GGA-PBE run on Cd4Hg2SSe5 (P3m1, no. 156), Bi_Se center (site 2 of 5), 1/15 substitution (remark: doubtful: the moment doesn't fit the electron count, so bands are partly filled on this k-mesh) finished: total spin magnetic moment of the cell = 0.778 Bohr magnetons, largest local magnetic moment (spin contribution) = 0.212 Bohr magnetons
PET-OMAD-S (machine-learned potential) run on Sn3Si2Ge (I-4m2, no. 119) finished: bulk elastic modulus = 56 GPa
PBEsol+D3(BJ) run on anhydrite (calcium sulfate) (Cmcm, no. 63), (100) slab, 10.5 Å slab (remark: doubtful: it includes the strain energy of another functional's geometry) finished: surface energy = 0.49 J/m^2
GGA-PBE run on In3AlP2Sb2 (R3m), neutral Al vacancy, 32-atom cell, from the pure elements (remark: doubtful: it includes the strain energy of another functional's geometry) finished: formation energy E_f = 1.09 eV